DFT results

When CrTiF6 (I4/mmm) is calculated with r2SCAN+U (remark: Some of its fitted couplings may be false, so none of these values can be relied on), the mean spins with what they induce (Cr) is 4 μB.
When ScCu12 (I4/mmm) is calculated with r2SCAN meta-GGA, the reflectance (450 nm) is 60 %, the reflectance (550 nm) is 59 %, the reflectance (633 nm) is 63 % and the reflectance (650 nm) is 65 %.